Simulation summary

At the harmonic transition-state theory on rev-vdW-DF2 level, the carbon-depositing step CHC* → CH* + C* on the (111) face of molybdenum (remark: this method missed its lab check on barriers) shows a log10 of the forward rate constant in s⁻¹ (200 °C) of -1.1, a log10 of the forward rate constant in s⁻¹ (300 °C) of 1.5, a log10 of the forward rate constant in s⁻¹ (400 °C) of 3.2 and a log10 of the backward rate constant in s⁻¹ (300 °C, per site at unit coverages) of 4.9.